Compound & Symmetry & Functional & Calculated electronic band gap [eV] \\
\hline
HfAg3C & Pm-3m & DFT (LDA) & 0.00 \\